[r2SCAN meta-GGA] Ti2Pt2TlSb (I-42d): E_form = -0.7 eV atom⁻¹
[r2SCAN meta-GGA] Sr2ScO3Cl (P4/nmm), uniaxial strain ∥ [110]: -1.5%: mean atomic volume = 17 Å³/atom
[HSE12s] Ta3In (Pm-3n): theoretical energy band gap = 0.0 eV
[SevenNet-l3i5+D3(BJ) (machine-learned potential)] SrZn2F6 (C2/m), (001) biaxial strain, ε = +1.2%: mean atomic volume = 15 Å³/atom
[GAM] RuAl2 (I4/mmm), uniaxial strain ∥ [110]: -2.25%, transverse dimensions constant (remark: without LO-TO splitting): maximum zone-center phonon frequency (no LO-TO splitting) = 469 cm⁻¹
[EAM (force field)] PtAu5 (Cmmm), (100) biaxial strain, ε = -1.2%: elastic strain energy = 2.270 meV atom⁻¹, average in-plane stress (σ_xx + σ_yy)/2 (tensile > 0) = -1.276 GPa
[DFT (PBEsol)] SrLaNO (R3m) (remark: without LO-TO splitting): maximum zone-center phonon frequency (no LO-TO splitting) = 461 cm⁻¹
[HSE06 hybrid DFT] FrKBr2 (R-3m): theoretical minimum direct band gap = 5.112 eV
[DFT (PBEsol)] LuIrSi3 (I4mm): electronic DOS in a window of about ±0.2 eV centered on the Fermi energy = 0.264 states/eV per atom, VRH shear modulus G = 54.98 GPa, Young's modulus (Voigt–Reuss–Hill average) = 146.2 GPa, C11 = 209.7 GPa, C12 = 88.70 GPa, C13 = 113.1 GPa
[HSE06 hybrid DFT] ordered WSe0.25Te1.75 (Cm), uniaxial strain ∥ [001]: +1.6%, transverse dimensions constant: theoretical energy band gap = 1.1 eV
[HSE06 hybrid DFT] V3RuN (Pm-3m) (remark: without LO-TO splitting): maximum zone-center phonon frequency (no LO-TO splitting) = 751 cm⁻¹
[r2SCAN meta-GGA] Mg2RuZn (Imm2): E_form = -0.1 eV atom⁻¹